DFT results

CHCHCHC adsorbed on Ru(0001) precovered with 11.8 O per nm², 1.02 nm² cell by rev-vdW-DF2 → q_Bader(ads) -0.44 e, ΔΦ_ads -0.85 eV, highest harmonic wavenumber of the adsorbate 3094 cm^-1
gas-phase dissociative ionization e⁻ + TiCl2(NMe2)2 → TiCl(NMe2)2 + Cl⁺ + 2 e⁻ by r²SCAN-D4//ωB97X-D3(BJ) (remark: not checked against measurements) → thermochemical reaction threshold ΔE(0 K) 17.77 eV
In-Ga-Zn oxide (amorphous, 3:1:1 metal atomic ratio), Zn atom (neighbours O at 1.89, 1.95 and 1.99 Å; H at 1.76 Å; nearest metal Zn at 2.77 Å; 1.76 Å from the defect) at an O vacancy holding one H (charge -1; as H on metal; the missing O was bonded to 2 In and 1 Zn; nearest metals In at 1.6 Å, In at 2.1 Å, In at 2.2 Å, Zn at 2.6 Å and Zn at 3.1 Å) by LAK on r²SCAN geometries (remark: such values missed their lab check; a learned potential made the glass; it may ionize in a larger cell; metals trap two of the electrons, and in HSE06 such forms are almost never as stable as charge +1) → ⁶⁷Zn NQCC (C_Q) -24.3 MHz, electric-field-gradient (EFG) asymmetry η 0.84
gaseous Hf(NMe2)(OH)2, name: (dimethylamido)dihydroxohafnium by ωB97X-D3(BJ) → zero point energy (ZPE) 2.902 eV
free pair of neutral beryllium and ruthenium atoms, lowest state found, referenced to the free atoms by scalar-relativistic PBE0 (remark: not checked against measurements) → energy relative to the separated atoms at R = 0.125 Å 8156.9 eV, energy relative to the separated atoms at R = 0.15 Å 5898.6 eV, energy relative to the separated atoms at R = 0.2 Å 3460.2 eV, energy relative to the separated atoms at R = 0.25 Å 2243.6 eV, energy relative to the separated atoms at R = 0.3 Å 1509.3 eV, energy relative to the separated atoms at R = 0.35 Å 1034.2 eV
HF attack on a Si(OH)3-OSi(OH)3 cluster representing SiO2 with Si–O bond rupture in aqueous medium, with 3 extra explicit water molecules and 1 M etchant, via an associative route by ωB97M-V/SMD//B3LYP-D4 (remark: this method missed its lab check) → Gibbs free energy of the product complex relative to the separated reactants at 25 °C -1.4 kJ/mol
aqueous cleavage of the Si-N bond of Si(NH2)3-NH2 (a cluster model of silicon nitride) by NH2OH (by its O), 3 additional explicit waters, etchant concentration 1 mol/L, associative mechanism, alternative to the lowest-energy path located by r²SCAN-D4/SMD//B3LYP-D4 (remark: this method missed its lab check; ωB97M-V's Si-N barriers are far below those from measured etch rates) → Gibbs free energy of activation ΔG‡ at 25 °C for the greatest climb from the reactants or any previously reached minimum 54.9 kJ/mol
gas-phase dissociative ionization e⁻ + Ge(vinyl)3 → Ge(vinyl)2⁺ + C2H3 + 2 e⁻ by ωB97M-V//ωB97X-D3(BJ) (remark: not checked against measurements) → thermochemical reaction threshold ΔE(0 K) 10.07 eV
rutile TiO2/ZrO2 (100) superlattice, 1 and 1 cation planes in turn, stress-free, space group Cmc21, the ideal rutile cell's axes by r²SCAN+rVV10 (remark: this method missed its lab check; the cell is polar, so this may be a frozen ferroelectric's response; undoped rutile TiO2 comes out much too soft) → wavenumber of the soft transverse optical phonon polarised along a 185 cm^-1, soft-mode frequency along the b axis 185 cm^-1, soft-mode frequency ω_s in the c direction 42 cm^-1, fractional soft-mode contribution to ε_ion along a 0.41, Δε_soft/ε_ion along b 0.41, relative weight of the soft mode in the phonon part of the permittivity (E ∥ c) 0.31
amorphous Al2O3 on monolayer MoS2, O atom (bonded to 1 H at 0.95 Å and 2 Al at 1.77 to 1.98 Å; 3.0 Å from the defect's centre; 2.2 Å into the amorphous Al2O3 from the interface) at an O dangling bond (backed by one Al) with F in place of the O (charge 0; 0.8 Å into the amorphous Al2O3 from the interface) in a stack by r²SCAN ΔSCF on HSE06+D3(BJ) geometries (remark: atoms' shifts narrowly missed their lab check; one small model of the interface) → O 1s CLS vs. mean BE inside defect-free a-Al2O3 1.57 eV
H-covered Si(001)-2×1, reaction Si3H8(g) + H* → SiH3* + Si2H6(g) (exchange with a surface group; the molecule's Si atom gives one of its own H atoms to the leaving group, and takes the surface's) at a surface Ge atom next to Si, periodic surface cell, 2.36 nm² by transition-state theory on rev-vdW-DF2//r²SCAN+rVV10 (remark: not checked against measurements) → common logarithm of the barrier-crossing frequency per free site, in s⁻¹, from the gas at 1 Torr and 400 °C -8.1, common logarithm of the barrier-crossing frequency per free site, in s⁻¹, from the gas at 1 Torr and 600 °C -5.9, common logarithm of the barrier-crossing frequency per free site, in s⁻¹, from the gas at 1 Torr and 800 °C -4.6, common logarithm of the barrier-crossing frequency per free site, in s⁻¹, from the gas at 1 Torr and 1000 °C -3.6, base-10 logarithm of the rate constant (s⁻¹) at 400 °C, with the adsorbed state as the initial state 0.9, base-10 logarithm of the rate constant (s⁻¹) at 600 °C, with the adsorbed state as the initial state 3.6
the reaction Ti(CH2)(CH3)* → Ti(CH3)* + CH2* on Si-terminated TiSi(210) (axes b < c < a) by RPBE//rev-vdW-DF2 (remark: this method puts whole depositions too far uphill) → reaction energy for separately adsorbed reactants and products 0.40 eV
clean GaN(10-10) surface, ordered monolayer of the thiol C18H38S (R-SH → RS* + H*, R = octadecyl, H* on a surface anion), 3.04 molecules/nm², 1 per cell by rev-vdW-DF2 (remark: this kind of calculation missed its lab check; such tilts were far too large) → inclination of the molecular tails to the surface normal 57 deg
gaseous BH2(OH2), name: aquadihydridoboron by ωB97X-D3(BJ) (remark: the neutral has a lower form) → center–ligand internuclear distance R(B–H) 1.197 Å, boron–oxygen distance 1.670 Å, H-B-H bond angle 125 deg, H–B–O interatomic angle 105 deg
H2PO4⁻-assisted Si–O hydrolysis step in the aqueous etching of SiO2 (modeled by the Si(OH)2F-OSi(OH)3 cluster), with 3 extra explicit water molecules and 1 M etchant, via an associative route by B3LYP-D4/C-PCM (remark: this method missed its lab check) → free-energy increase ΔG at 25 °C between the two states identified by ωB97M-V as setting the barrier 69.7 kJ/mol
missing N atom near the interface of an Al2O3 film on GaN(0001), in GaN, 6.1 Å from interface 2 (GaN (000-1), N face, against Al2O3), 4 Ga neighbours by HISS (remark: one site in one model; shallow levels aren't counted) → most stable defect charge state with the Fermi energy at the valence-band maximum of GaN 3 e, thermodynamically stable charge state at E_F = E_CBM in GaN -1 e
proton dissociation step [Cu(NH3)3(H2O)2]^2+ <=> [Cu(NH3)3(OH)(H2O)]^+ + H^+ in water by ωB97M-V/SMD//B3LYP-D4 with 12 explicit outer waters (remark: this method missed its lab check; the method's mean absolute error on like measurements is 1.6 log units) → acidity constant pK_a at 25 °C 8.3, standard Gibbs free energy of reaction at 25 °C 47.3 kJ/mol
H-terminated 4H-SiC(0001), neutral O atom on C's site, slab area 0.98 nm² per cell by HSE06-D3(BJ)//r²SCAN+rVV10 (remark: r2SCAN+rVV10 missed its lab check; includes a rearrangement of the surface) → segregation energy from the sixth atomic layer to the second atomic layer (negative if favourable) -0.86 eV, segregation energy from the sixth atomic layer to the fourth atomic layer (negative if favourable) -0.13 eV
amorphous indium gallium oxide (In:Ga = 1:1 in atomic ratio) with interstitial oxygen, charge -2, as an oxide ion, with O bonded to Ga at 1.93 Å, Ga at 2.05 Å, In at 2.23 Å, In at 2.23 Å by r2SCAN (remark: a learned potential made the glass) → maximum harmonic wavenumber ν̃_max of the defect atoms, host held fixed 569 cm^-1, Bader partial charge on that oxygen -1.33 e
the gas-phase dissociative electron attachment e⁻ + InCl2(NMe2) → InCl2⁻ + NMe2 by B2GP-PLYP-D3(BJ)//ωB97X-D3(BJ) (remark: not checked against measurements) → thermochemical reaction threshold ΔE(0 K) -0.94 eV
one Mn atom on free-standing pristine monolayer h-BN, at 4% biaxial tension, at the site where it adsorbs by r²SCAN+rVV10 → Bader charge of Mn 0.05 e, Mn magnetic moment (Hirshfeld) 5.01 μB, total spin magnetic moment 5 μB, shortest Mn-N distance 3.44 Å, shortest Mn-B distance 3.69 Å
normal Zn-O bond near the interface of a-Al2O3 on a-InGaZn4O7, 0.2 Å into the amorphous Al2O3 from interface 1, total charge 0, reaction: among the atoms of Zn-O + HF, a step that breaks Zn-O, O-H, O-Al, Al-O, Al-O, Al-O, Al-O and F-H and forms Ga-O, O-Al, O-Al, O-Al, Al-O, Al-F, Al-O, Al-O, Al-O, Al-F, Al-O and O-H by HISS + transition-state theory with a kT/h prefactor (remark: one path at one site in one model; a more direct path may be much lower; an end point may not be fully relaxed; may include a change elsewhere in the stack; more than one step, with one saddle converged; the products have a lower arrangement; not checked against measurements) → log10 of the ZPE-corrected reverse rate constant in s⁻¹ at 125 °C 0.9, log10 of the ZPE-corrected reverse rate constant in s⁻¹ at 400 °C 6.0
Ni3Al (Pm-3m), Cl trapped at a vacancy of Al, Cl next to 12 Ni, including the vacancy's formation, Cl taken from Cl2 gas, removed Al referred to the pure element by r²SCAN+rVV10 on rescaled r²SCAN geometries (remark: not checked against measurements; run without spin, though r2SCAN would give the crystal moments) → heat of solution without zero-point correction 4.01 eV, solution energy E_sol with r²SCAN ZPE 4.02 eV
gaseous Ti(OEt)4⁻, doublet, anion of: tetraethoxotitanium by ωB97X-D3(BJ) → min. Ti-O distance (centre to ligand) 1.909 Å, longest Ti–O distance from the central atom to a ligand 1.936 Å, smallest O–Ti–O bond angle 103 deg, largest O–Ti–O bond angle 117 deg
perovskite SrZrO3, (111) film at +2% biaxial strain, space group P21/c by r²SCAN+rVV10 (remark: not checked against measurements) → energy of the strained cell relative to the stress-free cell 45.3 meV per formula unit, mean in-plane stress (positive for tension) 5.4 GPa
La5B2N6 (C2/m, No. 12), r2SCAN-optimized geometry with lattice parameters b < c < a by HSE06 → product of bulk resistivity and electron mean free path ρ_0λ (constant λ, conductivity averaged over directions) 69.0 ×10⁻¹⁶ Ω m²
trinickel silicide (Ni3Si) (Pm-3m, No. 221), randomly distributed Si_Ni substitutional defects, Ni-site fraction 8%, overall site fraction 5.8/100, no phonons, direction-averaged by PBEsol + Kubo-Greenwood (remark: not checked against measurements; unreliable and perhaps mostly an artifact, as the method gives even the perfect crystal a sizable resistivity; the host has few or slow carriers, so it may be off severalfold) → electrical resistivity in the T → 0 limit 90.7 micro-ohm cm, ρ_res/c (c = defect concentration) 16 μΩ cm per % of sites
trigonal tellurium (P3_121, No. 152), Se substitutional by r²SCAN+rVV10 → Q_Bader(Se), q = 0 -0.34 e
indium zinc oxide (amorphous, 1 In per 2 Zn), In atom (bonded to 4 O; to 6 O without the defect; 2.49 Å from the defect) at an O vacancy (charge +2; the missing O was bonded to 4 In; nearest metals In at 2.4 Å, In at 2.4 Å, In at 2.5 Å, In at 2.7 Å and Zn at 3.0 Å) by r2SCAN (remark: such values missed their lab check, which had only other elements; a learned potential made the glass; the structure isn't a minimum in HSE06) → ¹¹⁵In NMR quadrupolar coupling parameter C_Q -188 MHz, electric-field-gradient (EFG) asymmetry η 0.13
hydroxylated monoclinic HfO2(-111), with 2.3 terminal OH and 2.3 bridging OH per nm², Mo atom (in ClMoO2; bonded to 2 O and Cl, and to 2 O of the surface) of the adsorbed product of the step O-H* + MoO2Cl2 → O-MoO2Cl* + HCl, coverage 0.76 per nm² by r²SCAN on r²SCAN+rVV10 geometries (remark: the product may have lower forms; less sure, as electrons probably drifted into a level that the hole pulls down) → Q_Bader of Mo (final state, incl. core-hole charge) 2.30 e, number of electrons gained by the adsorbate on core-hole formation from Bader analysis, which overestimates the charge transfer 0.61
gallium zinc oxide (amorphous, 1 Ga per 5 Zn), O atom (bonded to 5 Zn at 2.02 to 2.30 Å), defect-free, melt-quenched sample 1 by HSE06 on r²SCAN geometries (remark: such values missed their lab check; a learned potential made the glass) → electric quadrupole coupling constant C_Q of the O-17 nucleus -1.76 MHz
free pair of neutral sodium and argon atoms, lowest state found, referenced to the free atoms by scalar-relativistic LDA (remark: not checked against measurements) → energy relative to the separated atoms at R = 2.6 Å 0.114 eV, energy relative to the separated atoms at R = 2.8 Å 0.045 eV, energy relative to the separated atoms at R = 3 Å 0.009 eV, energy relative to the separated atoms at R = 3.25 Å -0.015 eV